DFT results

LAK ΔSCF on r²SCAN geometries gives a Zn atom (neighbours O at 1.89, 1.91, 1.98 and 2.09 Å; nearest metal Zn at 2.68 Å) in amorphous InGaZnO₄ quenched at 3 K/ps (sample 2, generated by quenching, no defect introduced) (remark: not checked against measurements; a learned potential made the glass) a Zn 2p core-level binding energy shift relative to the Zn average in the defect-free film of -0.49 eV.